{"formula": "TiNbVW", "sg": "F4̄3m", "xc": "OFR2", "calculated band gap [eV]": 0.00}
{"formula": "TaRu₂Co", "sg": "P4/mmm", "xc": "PBEsol+SOC", "density of states within about 0.2 eV of the Fermi level [states/eV per atom]": 1.124}